Mo<sub>3</sub>VS<sub>6</sub>Se<sub>2</sub> (P-6m2), Va<sub>Se</sub><sup>0</sup>, 36-site supercell by r²SCAN+rVV10 => mean outward shift of the defect site's first shell of neighbours 0.418 Å, largest shift of a host atom 1.570 Å
Zn<sub>6</sub>Se<sub>5</sub>Te (P31m), (10-10)-oriented surface, 18.1 Å slab by OFR2 (remark: doubtful: it includes the strain energy of another functional's geometry) => surface energy 0.4 J/m²
Rh<sub>4</sub>PtAl<sub>5</sub> (P4/mmm) by r2SCAN => density of states within about 0.4 eV of the Fermi level 0.297 states/eV per atom
Hf3Ti3VN7 (R3m) by r²SCAN+D3(BJ)-ATM+SOC => density of states within about 0.4 eV of the Fermi level 0.430 states/eV per atom
ZrV<sub>2</sub>Ga<sub>4</sub> (I4/mmm), (101)-oriented surface, 8.0 Å slab by PBEsol => work function 4.6 eV
ordered HgAl<sub>3.5</sub>In<sub>0.5</sub>Sb<sub>4</sub>Te (Pm) by r2SCAN => energy of formation -0.2 eV per atom
BaLa<sub>3</sub> (R-3m) by PET-OMAD-S (machine-learned potential) (remark: without LO-TO splitting) => top optical phonon 56 cm⁻¹
BaMg5Ga2 (Immm) by r2SCAN => density of states within about 0.4 eV of the Fermi level 0.377 states/eV per atom